First-principles data

According to HSE06, K₂Ba₅Mg₄Mn₈As₁₂ (I4/mmm, #139) has a calculated band gap Eg of 1.13 eV.
According to HSE06, the neodymium promethium fluoride NdPmF₆ (P321, #150) (remark: 4f levels left out) has a calculated band gap Eg of 10.01 eV.
At the HSE06 level, CaWO4 (I41/a) shows a calculated band gap Eg of 5.71 eV.
According to rev-vdW-DF2, PdXe₃₅ (P6̄m2, #187) has a calculated band gap Eg of 0.83 eV.